Calculated properties

r²SCAN gives CuSnF6 (C2/c) (at 300 K) a lattice contribution to the thermal conductivity of 2.9 W/m-K, an isotope-pure lattice thermal conductivity (LTC) of 2.9 W/m-K, a κph with boundary scattering for 100 nm grains of 2.4 W/m-K, a thermal diffusivity due to phonons of 1.1 mm²/s, an isochoric heat capacity Cv of 2.71 MJ/(m³ K) and a heat-capacity-weighted anharmonic linewidth-to-frequency ratio in percent of 3.7.
r2SCAN+U and HSE06 gives Cr₃(P₂O₇)₂ (P-1) an ion-clamped dielectric constant of 3.10, an ionic permittivity of 3.69, a refractive index n of 1.76, a birefringence of 0.037, an optical reflectivity at photon energies below Eg of 0.076 and an electronic polarizability of 23.3 Å³ per formula unit.
r²SCAN predicts that Ca3SiO5 (P63mc) has a largest linear electro-optic coefficient of 1.90 pm/V, a maximum n³r of 9.93 pm/V and a highest n³r normalized by the relative permittivity in the field direction of 0.73 pm/V.
r2SCAN + SOC predicts that Zr2TiNi4Sb4 (I-42m) (remark: The undoped crystal's own electrons and holes change the coefficient by 10 μV/K or more up to 10¹⁸ per cm³ at 600 K and up to 10¹⁹ at 900 K, and the second set's often at heavier doping and lower temperature too. Those values, of which some even have their sign reversed, hang on the gap, and on giving electrons and holes the same relaxation time. HSE06 gives these bands a gap of 0.69 eV) has a thermopower of the undoped material at 300 K assuming DOS-proportional scattering of 142 μV K⁻¹, a thermopower of the undoped material at 600 K assuming DOS-proportional scattering of 108 μV K⁻¹ and a thermopower of the undoped material at 900 K assuming DOS-proportional scattering of 14 μV K⁻¹.
r2SCAN+U predicts that β-CrAsO₄ has a square root of the a-axis mean-square displacement of Cr at 298 K of 0.060 angstrom, an rms displacement of Cr along the b axis at 298 K of 0.057 angstrom, an rms displacement of Cr along c at 298 K of 0.065 angstrom, a square root of the a-axis mean-square displacement of As at 298 K of 0.057 angstrom, an rms displacement of As along the b axis at 298 K of 0.063 angstrom and an rms displacement of As along c at 298 K of 0.059 angstrom.
r²SCAN gives Sc3Al3C2O5 (P63/mmc) a mean polar LO phonon energy of 79 meV.
r2SCAN+rVV10 predicts that Ag₂WS₄ (P-42m) has an Ag root mean square displacement (1D RMSD) at 298 K of 0.182 angstrom, a W root mean square displacement (1D RMSD) at 298 K of 0.114 angstrom and a S root mean square displacement (1D RMSD) at 298 K of 0.146 angstrom.
r2SCAN + SOC gives Sr₃Ge₂N₂ (P2₁/m) (remark: The undoped crystal's own electrons and holes change the coefficient by 10 μV/K or more up to 10²¹ per cm³ at 300 K, up to 10²¹ at 600 K and up to 10²¹ at 900 K, and the second set's often at heavier doping and lower temperature too. Those values, of which some even have their sign reversed, hang on the overlap, and on giving electrons and holes the same relaxation time. r2SCAN can close a real gap. HSE06 gives these bands no gap) an intrinsic thermopower at 300 K of -3 μV K⁻¹, an intrinsic thermopower at 600 K of -7 μV K⁻¹ and an intrinsic thermopower at 900 K of -11 μV K⁻¹.